Calculated properties

## elementary step MoCl₂* → MoCl* + Cl* on Si-terminated MoSi₂(10-11) (hexagonal phase)
r2SCAN+rVV10//rev-vdW-DF2 results
remark: the same calculation in rev-vdW-DF2 missed its lab check; a bond is so stretched that an adsorbate may be little more than its pieces; the barrier may be too low, as DFT didn't follow the whole path; the barrier may be far too high, as the path may not begin at the reactant's lowest pose; the path may not begin at the reactant's pose
transition-state energy relative to the adsorbed reactant: 0.57 eV

## reaction MoCp(CO)2* → MoCp(CO)* + CO* on Mo(110)
r2SCAN+rVV10//rev-vdW-DF2 results
remark: the same calculation in rev-vdW-DF2 missed its lab check
transition-state energy relative to the adsorbed reactant: 0.96 eV

## CH₂CHCHCH₂(ads) → CH₂CHCHCH(ads) + H(ads) on the Ru(10-11) surface
optB88-vdW//rev-vdW-DF2 results
remark: the same calculation in rev-vdW-DF2 missed its lab check
transition-state energy relative to the adsorbed reactant: 0.35 eV
transition-state energy relative to the gas-phase reactant: -2.17 eV

## dissociation of adsorbed Rh(C₂H₄) into Rh* and C₂H₄* on Rh(211)
r2SCAN+rVV10//rev-vdW-DF2 results
remark: the same calculation in rev-vdW-DF2 missed its lab check; the saddle is mainly another motion than the bond's breaking; the slab's lower magnetic state isn't used
transition-state energy relative to the adsorbed reactant: 0.49 eV

## reaction Ir(acac)(CO)2* → Ir(CO)2* + acac* on Ir(111) precovered with 2.5 acac per nm², 1.61 nm² cell, acac: acetylacetonate
optB88-vdW//rev-vdW-DF2 results
remark: the same calculation in rev-vdW-DF2 missed its lab check on clean surfaces' barriers; DFT didn't follow the whole path
transition-state energy relative to the adsorbed reactant: 1.35 eV
transition-state energy relative to the gas-phase reactant: -0.34 eV
coverage-induced shift of the transition-state energy from its clean-surface value, both relative to the gas phase: 1.45 eV

## reaction CuCl* → Cu* + Cl* on Al-terminated θ-CuAl2(001) precovered with 6.8 CH3 per nm², surface cell area 1.46 nm²
RPBE//rev-vdW-DF2 results
remark: the surface itself rearranges; the layer rearranges into a higher form than its reference, and a lower one may exist; an adsorbed state may be short-lived; the saddle has no imaginary mode on a rigid slab
transition-state energy relative to the adsorbed reactant: 0.64 eV

## splitting of chemisorbed CH₃NCH₂ into adsorbed CH₃NCH and a hydrogen adatom on Si-terminated C54-type TiSi₂(111)
r2SCAN+rVV10//rev-vdW-DF2 results
remark: the same calculation in rev-vdW-DF2 missed its lab check
transition-state energy relative to the adsorbed reactant: 1.01 eV
transition-state energy relative to the gas-phase reactant: -0.91 eV

## reaction Mo((CH3)3CN)* → Mo(CH3C(CH2)(CH3)N)* + H* on Si-terminated Mo3Si(110)
RPBE//rev-vdW-DF2 results
remark: the barrier may be too low, as DFT didn't follow the whole path
transition-state energy relative to the adsorbed reactant: 0.85 eV